Computed values

formula	symmetry	case	theory	remark	result
Si–O bond cleavage in Si(OH)₃-OB(OH)₂ (a borosilicate glass cluster model) by H₂F₃⁻ in aqueous solution	-	microsolvated by 3 extra waters, 1 mol/L etchant, associative route	ωB97M-V/C-PCM//B3LYP-D4	this method missed its lab check; the change with temperature is unreliable	log₁₀(k_TST/s⁻¹) per bond (80 °C, [etchant] = 1 M) 5.1
wurtzite aluminium nitride	P6₃mc	substitutional Pt impurity at the Al site, charge +1, spin 1, about C3v symmetry, nucleus: N with 4 Al at 1.87 to 1.90 Å, 4.79 Å from the atom with the most spin, mean of 6 alike	r2SCAN on HSE06 geometries	in a test radical the isotropic part was over 25% off the all-electron value	¹⁴N isotropic hyperfine coupling constant 1.50 MHz; ¹⁴N anisotropic hyperfine constant b (A∥ = a + 2b) 0.56 MHz
elementary step Ni(PF₃)₄* → Ni(PF₃)₃* + PF₃* on NiAl(110) (Al/Ni termination) precovered with 1.8 PF₃ per nm²	-	A = 1.64 nm²	harmonic transition-state theory on RPBE//rev-vdW-DF2	may be too fast, as any rise to the separated fragments isn't counted	common logarithm of the reaction probability per surface collision from the gas phase at 300 °C, layer blocking not included -15.9
hafnium zirconate (HfZrO₄)	Pc	substitutional W impurity at the Hf site next to a substitutional Mg impurity at the Hf site, polar orthorhombic phase, Hf and Zr in alternate (001) planes, charge -2, spin 1, about C1 symmetry, nucleus: Zr with 7 O at 2.07 to 2.31 Å, 3.4 Å from the atom with the most spin	DD-PBE0 on HSE06 geometries	-	net unpaired spin inside the atomic Voronoi polyhedron 0.007 electrons
near-interfacial V_O defect with one N atom added, a-HfO₂ on a-Al₂O₃	-	distance from interface 1 into the amorphous Al₂O₃: 0.1 Å	r2SCAN	one site in one model; one charge is only metastable; the glass itself may hold the carrier; the defect moves or rebonds away from this site; a nearby site is lower; a lower state of another sort isn't counted; includes a wider rearrangement of the stack; an unsure charge correction; its depth differs with its charge; the same calculation in HSE06 missed its lab check	E(+5/+4) − E_V, with E_V of amorphous HfO₂ -0.18 eV
α-cristobalite SiO2(101) with 4.9 single silanols per nm², then modified (added HCl: 3.7 per nm²)	-	recoil ejection of H from the surface, kick along the outward normal to the H atom and not to its ligands, which has 1 H-Cl bond to the surface or its ligands and lies 0.40 Å below the highest atom, 1.63 nm² cell at 0 K	r2SCAN+rVV10 on r2SCAN geometries	not checked against measurements	frozen-geometry removal energy E_rem of neutral H 4.42 eV
clean (0001) surface of ruthenium	-	band of the skeletal bend at CH bonded to two C and N (mixed with the rock of CH3 bonded to C; the 2nd highest in wavenumber of 3 such; one mode per cell) at the reacting site after the step SiH3(NiPr2) → SiH3* + NiPr2*, simulation cell of 1.0 nm²	r2SCAN+rVV10	the product may have lower forms	proportion of the band due to the named motion 64 %
zinc-blende SiGe	-	substitutional Sn impurity at the Ge site next to a substitutional Sb impurity at the Si site, an ordered alloy, charge +1, atom: Ge with 3 Si at 2.38 to 2.39 Å and 1 Sb at 2.60 Å, 2.6 Å from the defect	r2SCAN ΔSCF	such values missed their lab check; one k-point can split like atoms by about 0.3 eV	ΔE_B(Ge 2p) relative to the perfect crystal 0.51 eV; initial-state term of ΔE_B(Ge 2p) (defective minus perfect crystal) 0.54 eV; final-state relaxation contribution to the Ge 2p BE shift from the perfect-lattice value -0.03 eV